At the HSE06 level, a Be–Mn defect pair (Be_Ga–Mn_Ga) in gallium mononitride (charge +1, spin 1, about Cs symmetry, nucleus: Ga with 4 N at 1.93 to 2.01 Å, 3.2 Å from the atom with the most spin, mean of 2 alike) shows a quadrupole coupling eQVzz/h of ⁶⁹Ga of 21.7 MHz, a field-gradient asymmetry η of 0.21, a net spin on the atom (in its Voronoi cell) of 0.007 electrons, a net s spin on the atom (in its PAW sphere) of 0.003 electrons and a net p spin on the atom (in its PAW sphere) of 0.006 electrons.